[PBEsol on HSE06 geometries] Si2N2O (Cmc21), vacancy of O next to a vacancy of O, charge +1, spin 1/2, about Cs symmetry, nucleus: Si with 1 O at 1.63 Å and 3 N at 1.71 to 1.76 Å, 2.94 Å from the atom with the most spin, mean of 2 alike (remark: this charge is never the stable one; the isotropic part lacks core polarization): isotropic ²⁹Si hyperfine coupling a = -5.57 MHz, axial ²⁹Si hyperfine coupling b (A∥ = a + 2b) = -0.60 MHz
[transition-state theory on HSE06-D3(BJ)//r²SCAN+rVV10] a-HfO₂ (6.7 OH/nm²), reaction OH* + EtSH → SEt* + H2O (EtSH = ethanethiol), 1.19 nm² periodic slab, gas held at 10 Pa (remark: r2SCAN+rVV10 missed its lab check on sticking probabilities; an approximate top, which may be no true saddle; one patch of a glass that a learned potential made): log10 of the net rate per site in s⁻¹, ignoring competing reactions (150 °C) = 4.2, log10 of the net rate per site in s⁻¹, ignoring competing reactions (250 °C) = 4.1, log10 of the net rate per site in s⁻¹, ignoring competing reactions (350 °C) = 3.9, log10 of the net rate per site in s⁻¹, ignoring competing reactions (450 °C) = 3.7
[vdW-DF2] aniline adsorbed on bare RuO2(110), intact molecule, surface coverage 0.85 nm^-2: shortest bond from adsorbate N to surface Ru = 2.28 Å
[ωB97M-V/SMD//B3LYP-D4 with 12 explicit outer waters] the aqueous equilibrium [Al(H2O)6]³⁺ + C4H4O4²⁻ ⇌ [Al(C4H4O4)(H2O)5]⁺ + H2O, ligand, in any protonation state: succinate (remark: this method missed its lab check; the method's mean absolute error on like measurements is 1.8 log units): log10 of the binding constant at 25 °C = 6.2, standard Gibbs energy of reaction at 25 °C = -35.5 kJ/mol
[HSE06 ΔSCF on r²SCAN geometries] low-density a-InGaZnO₄ (ρ = 4.75 g/cm³), Ga atom (neighbours O at 1.81, 1.82 and 1.92 Å; H at 1.65 Å; nearest metal In at 3.14 Å; 1.65 Å from the defect) at an O vacancy holding one H (charge +1; as H on metal; the missing O was bonded to 2 In and 1 Ga; nearest metals Ga at 1.7 Å, In at 2.0 Å, In at 2.4 Å, Ga at 3.3 Å and Zn at 3.8 Å) (remark: not checked against measurements; a learned potential made the glass; without the cell's charged background, about 0.2 eV higher per unit of positive charge): core-level Ga 2p binding-energy shift (relative to its element's mean in the defect-free film) = 0.47 eV
[CCSD(T)//PBE0-D3(BJ)] the gas-phase reaction SeH(SMe) → SeH + SMe (remark: not checked against measurements): bond dissociation enthalpy at 298 K = 226.5 kJ/mol
[GGA-PBEsol] wurtzite-structure GaN with 50% of its cation sites occupied by In, zero stress, one Ga₂₄In₂₄N₄₈ special quasirandom structure (SQS) (remark: not checked against measurements; the gap is narrow, which makes responses unsure): static permittivity perpendicular to c (at fixed strain) = 12.54, static permittivity along c (at fixed strain) = 13.86
[B2GP-PLYP-D3(BJ)//ωB97X-D3(BJ)] gas-phase dissociative ionization e⁻ + FeCp2 → FeCp + Cp⁺ + 2 e⁻ (remark: not checked against measurements; a ground state's spin is unsure): thermochemical threshold energy at 0 K = 12.93 eV